First-principles data

## Mg3BN3 in P4/mmm, temp. 600 K
r2SCAN meta-GGA results
phonon frequency below which 50% of the heat is carried: 157 cm^-1
phonon frequency below which 90% of the heat is carried: 353 cm^-1

## MgZnGeO4 in P4122
r2SCAN meta-GGA results
remark: without LO-TO splitting
maximum zone-center phonon frequency (no LO-TO splitting): 764 cm^-1

## FeON in I4/mmm, at 300 K
r2SCAN meta-GGA results
median phonon MFP for thermal transport: 11 nm
median group speed of heat-conducting phonon modes: 3.3 km/s
median τ of heat-carrying phonons: 2.9 ps

## InSbS in Cm
r²SCAN and r²SCAN+rVV10 results
remark: signs depend on the cell's orientation
electro-optic tensor element r33: -6.56 pm/V
electro-optic tensor element r51: -5.60 pm/V
electro-optic tensor element r42: -2.80 pm/V
electro-optic tensor element r21: -2.59 pm/V
electro-optic tensor element r13: -2.04 pm/V
electro-optic tensor element r23: -1.79 pm/V

## Sr2Bi in I4/mmm
r²SCAN+rVV10 results
average vibrational frequency of the strontium atoms: 92 cm^-1
average vibrational frequency of the bismuth atoms: 63 cm^-1

## SrCa2(TeO3)3 in P21
r2SCAN meta-GGA results
RI for light linearly polarised in the direction θ = 65° (from z), φ = 0° (from x): 1.756
RI for light linearly polarised in the direction θ = 25° (from z), φ = 180° (from x): 1.806
refractive index for polarisation parallel to the b-axis: 1.822

## Pb4Zr3TiO12 in P1
r2SCAN meta-GGA results
max. EO coefficient rij: 19.6 pm/V
maximum n³r: 272 pm/V
highest n³r normalized by the relative permittivity in the field direction: 5.69 pm/V

## CoSc7Br12 in R-3, conduction-band electrons
r²SCAN + spin-orbit coupling results
remark: The undoped crystal's own electrons and holes change the coefficient by 10 μV/K or more up to 10²⁰ per cm³ at 300 K, up to 10²¹ at 600 K and up to 10²¹ at 900 K, and the second set's often at heavier doping and lower temperature too. Those values, of which some even have their sign reversed, hang on the gap, and on giving electrons and holes the same relaxation time. r2SCAN usually makes a gap too narrow. HSE06 gives these bands a gap of 0.64 eV; The electrons are so heavy that they may hop rather than move in bands, which the calculation assumes
thermoelectric power at 300 K and a carrier density of 1e+18 cm⁻³: 205 μV K⁻¹
thermoelectric power at 300 K and a carrier density of 1e+19 cm⁻³: 66 μV K⁻¹
thermoelectric power at 300 K and a carrier density of 1e+20 cm⁻³: -272 μV K⁻¹
thermoelectric power at 300 K and a carrier density of 1e+21 cm⁻³: -95 μV K⁻¹

## V4Fe2Si5 in Ibam
r2SCAN meta-GGA results
r.m.s. amplitude of vibration of vanadium parallel to the a axis at 298 K: 0.059 Å
root-mean-square displacement of vanadium atoms along b at 298 K: 0.060 Å
298 K rms displacement ⟨u_c²⟩^(1/2) of vanadium atoms: 0.068 Å
r.m.s. amplitude of vibration of iron parallel to the a axis at 298 K: 0.078 Å
root-mean-square displacement of iron atoms along b at 298 K: 0.061 Å
298 K rms displacement ⟨u_c²⟩^(1/2) of iron atoms: 0.054 Å

## Ta2NiRuSn2 in I-42d, conduction-band electrons
r²SCAN + spin-orbit coupling results
remark: The undoped crystal's own electrons and holes change the coefficient by 10 μV/K or more up to 10¹⁹ per cm³ at 600 K and up to 10¹⁹ at 900 K, and the second set's often at heavier doping and lower temperature too. Those values hang on the gap, and on giving electrons and holes the same relaxation time. HSE06 gives these bands a gap of 0.64 eV
thermoelectric power at 600 K and a carrier density of 1e+18 cm⁻³: -230 μV K⁻¹
thermoelectric power at 600 K and a carrier density of 1e+19 cm⁻³: -396 μV K⁻¹
thermoelectric power at 600 K and a carrier density of 1e+20 cm⁻³: -221 μV K⁻¹
thermoelectric power at 600 K and a carrier density of 1e+21 cm⁻³: -76 μV K⁻¹

## SmCu3Fe4O12 in Im-3
r²SCAN+U results
average vibrational frequency of the samarium atoms: 116 cm^-1
average vibrational frequency of the copper atoms: 270 cm^-1
average vibrational frequency of the iron atoms: 251 cm^-1
average vibrational frequency of the oxygen atoms: 444 cm^-1

## Ba5V3O12F in P63/m
r2SCAN meta-GGA results
298 K rms displacement ⟨u_c²⟩^(1/2) of barium atoms: 0.091 Å
rms vibrational amplitude of barium in a direction perpendicular to c at 298 K: 0.101 Å
298 K rms displacement ⟨u_c²⟩^(1/2) of vanadium atoms: 0.083 Å
rms vibrational amplitude of vanadium in a direction perpendicular to c at 298 K: 0.083 Å
298 K rms displacement ⟨u_c²⟩^(1/2) of oxygen atoms: 0.115 Å
rms vibrational amplitude of oxygen in a direction perpendicular to c at 298 K: 0.124 Å

## BaAg2SiSeS3 in P1, conduction-band electrons
r²SCAN + spin-orbit coupling results
largest ratio of power factor to scattering time at 300 K: 2.5 ×10¹⁰ W/(m K² s)
largest ratio of power factor to scattering time at 600 K: 8.5 ×10¹⁰ W/(m K² s)
largest ratio of power factor to scattering time at 900 K: 16 ×10¹⁰ W/(m K² s)

## Ge3Te2Se in C2/m
r²SCAN + spin-orbit coupling results
remark: The undoped crystal's own electrons and holes change the coefficient by 10 μV/K or more up to 10¹⁸ per cm³ at 300 K, up to 10¹⁹ at 600 K and up to 10²⁰ at 900 K, and the second set's often at heavier doping and lower temperature too. Those values hang on the gap, and on giving electrons and holes the same relaxation time. r2SCAN usually makes a gap too narrow. HSE06 gives these bands a gap of 0.31 eV
thermoelectric power of the undoped crystal at 300 K: 116 μV K⁻¹
thermoelectric power of the undoped crystal at 600 K: 70 μV K⁻¹
thermoelectric power of the undoped crystal at 900 K: 54 μV K⁻¹

## CoNi7 in P-6m2
r2SCAN meta-GGA results
1D u_rms(Co) at 298 K: 0.069 Å
1D u_rms(Ni) at 298 K: 0.071 Å

## RhGeTe3 in R-3, temp. 600 K
r²SCAN+rVV10 results
third- to second-order force ratio F3/F2 in percent at classical thermal displacements: 23
percentage of the inverse lifetime of heat-carrying phonons due to four-phonon collisions: 11
wave-like tunneling share of κL in percent: 2